DFT results

HfZrO4 (Pc), Ga on Hf's site next to Ga on Hf's site, polar orthorhombic phase, Hf and Zr in alternate (001) planes, charge -1, spin 1/2, about C1 symmetry, nucleus: O with 1 Ga at 1.90 Å, 1 Zr at 2.16 Å and 1 Hf at 2.23 Å, 2.88 Å from the atom with the most spin
functional: r2SCAN on HSE06 geometries
remark: this charge is never the stable one
e²qQ/h for ¹⁷O: -3.85 MHz
Voronoi spin population of the atom: 0.035 electrons

monoclinic HfO<sub>2</sub> (No. 14), complex formed by Zr at the Hf position and Ti at the Hf position, charge +1, spin 1/2, about C1 symmetry, nucleus: O with 1 Zr at 2.03 Å and 2 Hf at 2.07 to 2.15 Å, 2.75 Å from the atom with the most spin
functional: r2SCAN on HSE06 geometries
e²qQ/h for ¹⁷O: 1.01 MHz
Voronoi spin population of the atom: 0.052 electrons